When the reaction CHOH* → COH* + H* on Rh(211) is calculated with harmonic transition-state theory on rev-vdW-DF2 (remark: this method missed its lab check on barriers; no saddle, as the path falls straight to the products), the log10 of the forward rate coefficient in s⁻¹ at 200 °C is 9.8, the log10 of the forward rate coefficient in s⁻¹ at 300 °C is 10.5, the log10 of the forward rate coefficient in s⁻¹ at 400 °C is 10.9 and the log10 of the reverse rate constant in s⁻¹ at 300 °C, per site at unit coverages is 5.3. We ran PBEsol on hydrogen interstitial at a 71° mixed dislocation with Burgers vector b = 1/2⟨111⟩ in W (Im-3m) (1/2⟨111⟩(110) slip system, dislocation line along ⟨111⟩, one defect every 8.2 Å along the dislocation) and found that its nearest-neighbor distance of H at the dislocation core is 1.94 Å, its Löwdin charge on H at the dislocation core is -0.14 e, its separation between the most favourable binding site and the centre of the dislocation core is 2.2 Å and its Voronoi excess volume of its most favourable core site before segregation is 9.0 %. We ran rev-vdW-DF2 on the reaction B2* → 2 B* on Si-terminated tetragonal MoSi2(112) (remark: this method missed its lab check; the surface itself rearranges; the barrier may be far too high, as the path may not begin at the reactant's lowest pose; only an estimate, as no saddle converged) and found that its forward barrier E<sub>a</sub>,fwd, referenced to the adsorbed reactant is 0.98 eV. We ran HSE06-D3(BJ)//r²SCAN+rVV10 with a CCSD(T) cluster correction on the etch step H(g) → H (on its neighbour Ge), with the surface's Si-Ge parted (the first reaction of H• near the Si-Ge back bond of (*Ge)2(*GeH)SiH; Ge in place of three of the site's Si neighbours) on Si(100)-(2×1), with one H on each dimer atom (1.18 nm² cell) (remark: not checked against measurements) and found that its reaction energy from the separated reactants to the product is -0.74 eV. When gaseous CrO2Cl2 (name: dichlorodioxochromium) is calculated with CCSD(T)//ωB97X-D3(BJ) (remark: not checked against measurements; spin-contaminated), the IE_v is 12.32 eV. We ran r²SCAN+rVV10 on thiophene adsorbed on amorphous HfO2 with 6.7 OH per nm² (molecular adsorption, coverage 0.84 nm⁻²) (remark: one small patch, and a learned potential made the glass) and found that its total Bader charge summed over the adsorbate atoms, net of nuclear charge is 0.01 e and its vacuum level shift upon adsorption is -0.05 eV. When the gas-phase dissociation dmamp⁺ (rearranged) → CH2NMe2 + Me2CO⁺ (parent molecule: 1-dimethylamino-2-methyl-2-propoxyl radical) is calculated with ωB97M-V//ωB97X-D3(BJ) (remark: not checked against measurements), the ΔE<sub>diss</sub>(0 K) is 4.60 eV. We ran transition-state theory on r²SCAN+rVV10 on the reaction benzaldehyde → C7H6O(CH3)* (in which the surface's Si-C bond parts, with what it took from the surface in brackets) on model SiOCH: methylated a-SiO<sub>2</sub>, 2.8 Si-CH<sub>3</sub> nm⁻², 1.4 OH nm⁻² (10 Pa gas pressure, 1.45 nm² cell) (remark: this method missed its lab check on sticking probabilities; a lower, reacted state exists; one patch of a glass that a learned potential made; the slab may have a lower form; with estimated vibrations) and found that its log10(A / s⁻¹) for the reaction from the adsorbed state at 250 °C is 12.2 and its log10 of the first-order rate constant for reaction of the adsorbed species, in s⁻¹, at 250 °C is -15.9. We ran B2GP-PLYP-D3(BJ)//ωB97X-D3(BJ) on the gas-phase dissociative electron attachment e⁻ + SiMe(CF3) → Si(CF3) + CH3⁻ (remark: not checked against measurements) and found that its thermochemical reaction threshold ΔE(0 K) is 3.24 eV. We ran LDA on ZrO<sub>2</sub>:Sc (Pca2₁, 6.25% cation-site substitution, 1.56% of O sites vacant for charge balance) ((111) thin film under +2% epitaxial strain, equal biaxial, one Zr<sub>30</sub>Sc<sub>2</sub>O<sub>63</sub> SQS supercell, single-domain, Cartesian 1 along the longest lattice vector of the polar cell, 3 along +P with fluorite as the zero of polarization) (remark: not checked against measurements) and found that its effective thin-film piezoelectric coefficient d<sub>33</sub>,f (substrate-clamped, along the surface normal) is 2.01 pm/V. We ran r2SCAN on oxygen interstitial (O_i) in amorphous Ga-Zn oxide with Ga:Zn = 5:1 (charge -2, as an oxide ion, with O bonded to Ga at 1.89 Å, Ga at 1.92 Å, Ga at 2.00 Å) (remark: a learned potential made the glass) and found that its maximum harmonic wavenumber ν̃_max of the defect atoms, host held fixed is 641 cm^-1 and its Bader charge on that O atom is -1.32 e. We ran r2SCAN on Mo at the Rh(111)/TiN(111) coincidence interface with Ti-terminated TiN (solute at its lowest-energy site, one per 1.00 nm², with TiN strained -0.4% and -0.4% to fit a 16:13 surface-cell match at 13.9° rotation) (remark: an idealized interface, with no sites tried inside the TiN) and found that its shortest Mo–Rh interatomic distance involving the solute is 2.63 Å, its Q<sub>Bader</sub>(Mo solute) is 1.05 e, its magnetic moment of the Mo solute (Hirshfeld) is 0.00 Bohr magnetons and its atomic volume of the Mo solute (Voronoi) is 13.7 Å3. We ran DD-PBE0 on V_O in a-Ga-Zn-O (Ga:Zn = 1:5) (remark: a learned potential made the glass; not checked against measurements) and found that its standard deviation across samples of the thermodynamic (+2/0) transition level, each charge state at its most stable site is 0.16 eV. We ran HSE06 on r²SCAN geometries on an In atom (bonded to 5 O; 3.39 Å from the defect) at interstitial H (charge +1; as a hydroxyl; nearest metals Zn at 2.4 Å, In at 2.4 Å, In at 2.7 Å, In at 2.8 Å and In at 3.0 Å) in amorphous phase of In-Ga-Zn-O with 4:2:3 cation stoichiometry (remark: such values missed their lab check, which had only other elements; a learned potential made the glass) and found that its ¹¹⁵In NQCC (C_Q) is -101 MHz. We ran LAK on r²SCAN geometries on a Ga atom (bonded to 4 O at 1.81 to 1.91 Å) in amorphous phase of In-Ga-Zn-O with 1:1:4 cation stoichiometry (defect-free, melt-quenched sample 2) (remark: such values missed their lab check; a learned potential made the glass) and found that its ⁷¹Ga quadrupolar coupling constant C_Q is 12.1 MHz. When the gas-phase dissociative electron attachment e⁻ + iPr-amd → CH3CNCH(CH3)2 + NiPr⁻ (parent molecule: the neutral radical of the N,N'-diisopropylacetamidinato ligand) is calculated with ωB97M-V//ωB97X-D3(BJ) (remark: not checked against measurements), the thermochemical reaction threshold ΔE(0 K) is 3.24 eV. We ran RPBE//rev-vdW-DF2 on CCCHCHCHCO* dissociation to CCHCHCHCC* + O* at the (111) surface of copper and found that its forward barrier E<sub>a</sub>,fwd, referenced to the adsorbed reactant is 1.91 eV. We ran ωB97M-V//ωB97X-D3(BJ) on gaseous Ni(dmap)2 (name: bis(1-dimethylamino-2-propoxo)nickel) and found that its spin multiplicity of the ground state is 1. We ran ωB97M-V/SMD//B3LYP-D4 with no outer waters on the aqueous [CrF<sub>2</sub>(OH)<sub>2</sub>(H<sub>2</sub>O)<sub>2</sub>]⁻ ion (octahedral coordination, spin quartet) and found that its ε<sub>HOMO</sub> is -9.042 eV, its LUMO eigenvalue (state may have diffuse character) is 0.734 eV, its solvation energy from a continuum solvent model is -383.1 kJ/mol and its μ (center-of-mass origin) is 8.53 D. When an ordered monolayer of the carboxylic acid C9H18O2 (R-COOH → RCOO* + ½ H2, R = octyl) on bare Ag(111) (5.56 molecules per nm², 2 per cell) is calculated with optB88-vdW on rev-vdW-DF2 geometries (remark: not checked against measurements), the reaction energy per molecule relative to the uncoated surface and gas-phase molecules (negative = favorable) is -1.29 eV. When the reaction MoO2Cl2 → MoO2Cl* + Cl* on bare TiN(100) (1.16 nm² cell) is calculated with r²SCAN+rVV10 (remark: not checked against measurements), the reaction energy before product desorption, relative to the separated reactants is -4.26 eV. We ran ωB97M-V/SMD//B3LYP-D4 on the first transition state in the aqueous oxidation of the Ge-Ge bond of GeF3-GeH3 (a cluster model of germanium) by peracetic acid (3 further explicit waters, etchant at 1 mol/L, multistep oxidation; at this point: Ge-O forms, Ge-Ge breaks and H transfer) and found that its Wiberg bond index of the Ge–Ge bond to the leaving group is 0.87, its IAO partial charge of the central Ge is 1.48 e and its IAO-derived partial atomic charge on the Ge being displaced is 0.37 e. We ran r²SCAN+rVV10 on the reaction MoO2(acac)2 → C10H13MoO6* + H* (by C-H scission; MoO2(acac)2 = bis(acetylacetonato)dioxomolybdenum) at a full inhibitor layer of (dimethylamino)trimethylsilane (bound by SiMe3(NMe2) → SiC5H14N* + ½ H2; 2.0 per nm²), less one molecule per cell, on pristine Mo(110) (supercell area of 1.54 nm²) and found that its transition-state C–H distance (reacting atoms) is 1.47 Å, its transition-state H–Mo distance (reacting atoms) is 1.81 Å and its transition-state C–Mo distance (reacting atoms) is 2.35 Å. When in-layer Se_int in 2H-WSe<sub>2</sub> (free-standing monolayer, ε<sub>xx</sub> = ε<sub>yy</sub> = +4%) is calculated with r²SCAN+rVV10, the lowest-energy charge state for a mid-gap Fermi level is 0.00 e.